DFT results

Compound	Symmetry	Theory	Conduction-band effective mass [m_e]
C6H7NO5	P-1	r2SCAN+rVV10	11.00
C2H5O6P	No. 14	r2SCAN+rVV10	13.00
Na3AgZr2Se6	No. 12	r²SCAN	0.88
ferberite (FeWO4)	-	r2SCAN+U	3.70
HfZr2Pd4Sb4	I-42m	r²SCAN	0.40
Ag2InGaTe4	No. 121	r2SCAN+rVV10	0.06
AlPuF6	No. 225	r²SCAN	42.00
KNaNpSe3	No. 11	r2SCAN+rVV10	30.00
RbKPbO3	C2/c	r²SCAN	0.53
CsLiOs2O8	No. 12	r²SCAN	6.50
O3-type NaFeO2	-	r2SCAN+U	2.40
C11H11CdN3O8	No. 2	r2SCAN+rVV10	21.00
LaCuTe2	No. 113	r2SCAN+rVV10	0.44
La3Al2CrO9	No. 164	r2SCAN+U	0.61
In2Sn3Br8	C2/m	r2SCAN+rVV10	0.45
CsGeH3	Pnma	r²SCAN	0.85
IrPS	No. 14	r²SCAN	0.55
ordered TiBr0.5Cl1.5	No. 31	r2SCAN+U+rVV10	5.60
Bi25VO40	C2	r²SCAN	0.73
Cu2ZrTeSeS	No. 12	r²SCAN	0.81
ordered AgI0.5Cl0.5	No. 122	r2SCAN+rVV10	0.25
Cs4Ge(P2S6)2	C2/c	r2SCAN+rVV10	2.20
FrTlTe2	No. 140	r2SCAN+rVV10	0.29
GaSeS	No. 1	r2SCAN+rVV10	0.38